N2H4 on the bare palladium (111) surface (non-dissociative adsorption, θ = 0.95 nm⁻²) was studied in vdW-DF2, where its closest bonding distance of adsorbate N to surface Pd equals 2.21 Å.